1. CsRbH$_{2}$ (#123): r2SCAN+rVV10 magnetization M 0.00 Bohr magnetons per atom
2. Tl$_{2}$Mg$_{2}$Te$_{3}$ (#166): r2SCAN+rVV10 magnetization M 0.00 Bohr magnetons per atom